We ran AM05 on Ga3AlN3P (space group Ima2) (remark: doubtful: it includes the strain energy of another functional's geometry) and found that its energy relative to the R3m order is 16.29 meV/atom. We ran r²SCAN on TiMn<sub>2</sub>ZnO<sub>6</sub> (space group #146) ((0001) plane strained biaxially by +1.5%) and found that its net magnetic moment is 0.2 μB/atom. When TiCa<sub>2</sub>O<sub>4</sub> (space group #91) (under uniaxial strain of +0.5% in the [001] direction) is calculated with r²SCAN, the theoretical smallest direct gap is 3.697 eV. When ordered YP<sub>0.25</sub>As<sub>0.25</sub>Sb<sub>0.5</sub> (space group #10) is calculated with r2SCAN-L (remark: doubtful: it includes the strain energy of another functional's geometry), the formation energy is -1.5 eV/atom. When Ga<sub>2</sub>Cu<sub>4</sub>HfSc (space group #123) is calculated with PBEsol, the density is 8.560 g/cm³, the mean distance to the nearest neighbour is 2.668 Å, the lattice constant a is 4.486 Å, the lattice constant c is 5.948 Å and the mean distance from the Hf site to its 14 nearest neighbours is 2.898 Å. When rutile titanium dioxide is calculated with PBEsol, the highest zone-centre vibration of the computed cell is 795.2 cm⁻¹. We ran PET-OMAD-S+D3(BJ) (machine-learned potential) on ScSiTe<sub>3</sub> (space group #162) and found that its volume is 27 Å³/atom. When BiMgSeS (space group #160) is calculated with PET-OMat-S (machine-learned potential), the volume is 23 Å³/atom. When Pd<sub>9</sub>Cr<sub>2</sub>Zr (space group #123) is calculated with PET-OMat-S (machine-learned potential), the shear modulus (Hill average) is 72.34 GPa, the Young's modulus (Hill average) is 185.6 GPa, the elastic constant C11 is 207.2 GPa, the elastic constant C12 is 112.3 GPa, the elastic constant C13 is 109.8 GPa and the elastic constant C33 is 202.2 GPa. When RbCrSnSe4 (space group P1) (P1 order with 67% unlike pairs) is calculated with r²SCAN (remark: doubtful), the mean electron effective mass is 0.49 m_e. When SrPdFeAs2 (space group F222) is calculated with PET-OMat-S (machine-learned potential), the volume is 20 Å³/atom. We ran SevenNet-l3i5 (machine-learned potential) on CaBNO<sub>5</sub> (space group #152) and found that its formation energy is -1.6 eV/atom. When IrBaO<sub>2</sub> (space group #63) ((010) plane strained biaxially by +2%) is calculated with r²SCAN, the volume is 18 Å³/atom. We ran HSE06 on AlCu<sub>2</sub>Co<sub>2</sub>Ir (space group #44) and found that its net magnetic moment is 0.8 μB/atom. We ran LDA on CsRb3Pd2H8 (space group P-4) (at 1 GPa) and found that its volume is 19 Å³/atom. When ordered Mg<sub>0.5</sub>Zn<sub>0.5</sub>PbS<sub>2</sub> (space group #82) is calculated with PBEsol, the formation energy is -0.7 eV/atom. We ran HSE06 on ilmenite-type zinc metasilicate and found that its theoretical smallest direct gap is 6.139 eV and its hole mass (harmonic mean over directions) is 1.894 m_e. When mercury indium selenide (HgIn<sub>2</sub>Se<sub>4</sub>) (space group #82) is calculated with PBEsol+D3, the hole mass (harmonic mean over directions) is 0.132 m_e. We ran M06-SX on Al<sub>2</sub>CuTi (space group #123) and found that its density of states within about 0.2 eV of the Fermi level is 0.261 states/eV per atom and its mean Fermi velocity is 7.422 10⁵ m/s. When Ca2Au3Ga (space group R-3m) is calculated with SevenNet-l3i5 (machine-learned potential), the shear modulus (Hill average) is 15.58 GPa, the Young's modulus (Hill average) is 43.33 GPa, the elastic constant C11 is 84.43 GPa, the elastic constant C12 is 50.96 GPa, the elastic constant C13 is 53.47 GPa and the elastic constant C33 is 118.3 GPa. We ran vdW-DF-cx on C<sub>6</sub>H<sub>22</sub>Br<sub>4</sub>N<sub>2</sub>Sn (space group #2) (pressurized to 1 GPa) and found that its mean electron effective mass is 1.15 m_e. When AgCsBr<sub>2</sub> (space group #129) is calculated with PBEsol+D3(BJ), the hole mass (harmonic mean over directions) is 0.943 m_e. When NaAg3HfTe4 (space group P-43m) is calculated with r²SCAN, the hole mass (harmonic mean over directions) is 0.507 m_e, the shear modulus (Hill average) is 7.38 GPa, the Young's modulus (Hill average) is 20.42 GPa, the elastic constant C11 is 42.99 GPa and the elastic constant C12 is 22.16 GPa. When Bi4Zr3O12 (space group I4/mmm) is calculated with rev-vdW-DF2, the theoretical smallest direct gap is 1.337 eV. We ran HSE06+D3 on COTe (space group #160) (under uniaxial strain of -1% in the [11-20] direction) and found that its volume is 30 Å³/atom. We ran PET-OMat-S (machine-learned potential) on Nb<sub>4</sub>Ti (space group #12) and found that its formation energy is 0.0 eV/atom. We ran DD-RSH-CAM+SOC on C<sub>4</sub>O<sub>2</sub>Se<sub>4</sub> (space group #14) (pressurized to 6 GPa) and found that its theoretical smallest direct gap is 3.698 eV. When TiRu2Ga (space group Fm-3m) (on the lattice of TiCo2Ga) is calculated with PBEsol, the elastic constant C44 is 177.1 GPa, the Poisson's ratio (Hill average) is 0.345, the longitudinal speed of sound in a polycrystal is 7.471 km/s, the transverse speed of sound in a polycrystal is 3.630 km/s and the elastic Debye temperature is 532.4 K. When ordered Ca<sub>2</sub>NCl<sub>0.5</sub>I<sub>0.5</sub> (space group #166) is calculated with HSE06, the formation energy is -1.4 eV/atom. We ran HSE06 on ZnMnF<sub>4</sub> (space group #1) (remark: not the ground state) and found that its volume is 12 Å³/atom. We ran rSCAN on BiZnNO (space group #129) (pressurized to 12 GPa) and found that its theoretical band gap is 1.1 eV. We ran r²SCAN on Ag<sub>3</sub>POS<sub>3</sub> (space group #8) and found that its formation energy is -0.5 eV/atom.